compound  space group  system  method  result
TmCuAl  P-62m  pair: Al Cu  a learned potential, in random cells that it relaxed and DFT didn't  ordering energy from a machine-learning potential, with cells relaxed by the potential rather than by DFT 102 meV/atom
InGa26N27  Fm-3m  (100) face  r2SCAN  surface energy σ 0.74 J m-2